DFT results

DFT (PBEsol) run on Mg6TeS5 (P31m) (remark: doubtful) finished: direction-averaged hole mass m_h (harmonic mean) = 0.777 mₑ
DFT (PBEsol) run on iridium dinitride (IrN₂) (P2₁/c, No. 14), +1.5% strain along [100], no Poisson relaxation finished: computed lowest direct bandgap = 0.974 eV